First-principles data

Compound, System, Functional, Remark, Result
Cl adsorbed on the Si-terminated (112) surface of tetragonal WSi2 with 4.8 preadsorbed I atoms per nm², A = 1.24 nm², rev-vdW-DF2, "the surface itself rearranges; the layer rearranges into a higher form than its reference, and a lower one may exist", "net QTAIM charge on the adsorbate -0.73 e; work function change upon adsorption, ΔΦ -0.12 eV; highest harmonic vibrational frequency of the adsorbate 321 cm^-1"
NH2 adsorbed on Ru(0001) precovered with 1.3 hfac per nm², "1.59 nm² cell, hfac: hexafluoroacetylacetonate", rev-vdW-DF2, -, "net QTAIM charge on the adsorbate -0.29 e; work function change upon adsorption, ΔΦ -0.22 eV; highest harmonic vibrational frequency of the adsorbate 3403 cm^-1"
Pt(MeCp)Me3 adsorbed on bare monoclinic HfO2(001), "molecular adsorption, coverage 0.95 nm⁻²", r2SCAN+rVV10, "partly dissociated, with a bond stretched by over 18%; the surface is metastable, as it has a lower form; a bond of the surface opens", net atoms-in-molecules (Bader) charge on the adsorbate 0.08 e; vacuum energy level shift on adsorption -0.62 eV
HfCpNCl adsorbed on Hf/N-terminated HfN(100), -, rev-vdW-DF2, -, net QTAIM charge on the adsorbate -0.85 e; work function change upon adsorption at one adsorbate per 1.03 nm² 0.41 eV; highest harmonic vibrational frequency of the adsorbate 3157 cm^-1
Ir(CH2CHCH)(CO)3 adsorbed on Ir(100), -, rev-vdW-DF2, -, net QTAIM charge on the adsorbate -0.38 e; work function change upon adsorption at one adsorbate per 1.86 nm² -0.06 eV; highest harmonic vibrational frequency of the adsorbate 3023 cm^-1
SiH2Cl2 adsorbate on Co/Si-terminated CoSi(100) with a preadsorbed iPr-amd density of 1.3 nm⁻², "1.56 nm² cell, iPr-amd: N,N'-diisopropylacetamidinate", rev-vdW-DF2, it may split as it lands, "net QTAIM charge on the adsorbate -0.36 e; work function change upon adsorption, ΔΦ 0.31 eV; highest harmonic vibrational frequency of the adsorbate 2125 cm^-1"
Mo(CH2CHCH2)4 adsorbed on Mo(110) precovered with 9.1 NH per nm², 1.75 nm² cell, rev-vdW-DF2, "the layer rearranges into a higher form than its reference, and a lower one may exist; the layer has a lower arrangement that the search missed", "net QTAIM charge on the adsorbate -1.73 e; work function change upon adsorption, ΔΦ 0.25 eV; highest harmonic vibrational frequency of the adsorbate 3087 cm^-1"
SiH4 adsorbed on the Si-terminated (011) surface of MnP-type RhSi (axes b < a < c) with 8.8 Cl per nm² adsorbed beforehand, A = 1.58 nm², rev-vdW-DF2, -, "net QTAIM charge on the adsorbate 0.01 e; work function change upon adsorption, ΔΦ 0.02 eV; highest harmonic vibrational frequency of the adsorbate 2188 cm^-1"
"HNMe2 adsorbed on GaN(0001), with three Cl for every four top Ga atoms", "molecular adsorption, coverage 0.95 nm⁻²", r2SCAN+rVV10, the slab has an unscreened polarization field, net atoms-in-molecules (Bader) charge on the adsorbate 0.02 e; vacuum energy level shift on adsorption -0.27 eV
SiH4 adsorbed on a silicon-terminated Mo3Si(110) slab precovered with 7.4 bromine atoms per nm², A = 1.35 nm², rev-vdW-DF2, -, "net QTAIM charge on the adsorbate 0.00 e; work function change upon adsorption, ΔΦ -0.02 eV; highest harmonic vibrational frequency of the adsorbate 2181 cm^-1"
RhCl3 on CH3/Rh(111) at a precoverage of 7.0 CH3/nm², A = 1.01 nm², rev-vdW-DF2, -, "net QTAIM charge on the adsorbate -0.74 e; work function change upon adsorption, ΔΦ 1.39 eV; highest harmonic vibrational frequency of the adsorbate 336 cm^-1"
TiCl4 adsorbed on Si-terminated C54-TiSi2(111) precovered with 5.9 I per nm², 1.36 nm² cell, rev-vdW-DF2, the layer has a lower arrangement that the search missed, "net QTAIM charge on the adsorbate -0.10 e; work function change upon adsorption, ΔΦ 0.09 eV; highest harmonic vibrational frequency of the adsorbate 483 cm^-1"
Si2H6 adsorbed on Si-terminated PtSi(011) (b < a < c) precovered with 15.8 Si nm⁻², A = 1.58 nm², rev-vdW-DF2, the search may have missed a lower arrangement of the layer, "net QTAIM charge on the adsorbate -0.03 e; work function change upon adsorption, ΔΦ -0.06 eV; highest harmonic vibrational frequency of the adsorbate 2155 cm^-1"
RuCpEt(CO)2 adsorbed on bare Cu(111), "molecular adsorption, coverage 1.14 nm⁻²", r2SCAN+rVV10, -, net atoms-in-molecules (Bader) charge on the adsorbate -0.26 e; adsorption-induced work function change -1.36 eV
"AlI3(ads) on (Al,Rh)-terminated RhAl(110) with F preadsorbed at 11.9 nm⁻²", A = 1.01 nm², rev-vdW-DF2, the surface itself rearranges; the layer rearranges into a lower form than its reference; an adsorbed state may be short-lived; it may split as it lands; the layer has a lower arrangement that the search missed; may include a further rebuilding of the surface, "net QTAIM charge on the adsorbate 0.72 e; work function change upon adsorption, ΔΦ -1.06 eV; highest harmonic vibrational frequency of the adsorbate 458 cm^-1"
SiHCl2 at the Si-terminated (111) surface of CoSi2 precovered by 1.3 iPr-amd per nm², "1.49 nm² cell, iPr-amd: N,N'-diisopropylacetamidinate", rev-vdW-DF2, -, "net QTAIM charge on the adsorbate -0.28 e; work function change upon adsorption, ΔΦ 0.12 eV; highest harmonic vibrational frequency of the adsorbate 2182 cm^-1"